{"formula": "O vacancy near the monoclinic-HfO₂(001)/amorphous-SiO₂ interface", "case": "2.5 Å from interface 1, on the monoclinic HfO₂ side", "xc": "TASK", "remark": "one site in one model; a metastable level in HSE06; the same calculation in HSE06 missed its lab check", "transition level above valence band of monoclinic HfO2 (+2/+1) [eV]": 3.42, "transition level above valence band of monoclinic HfO2 (+1/0) [eV]": 3.27}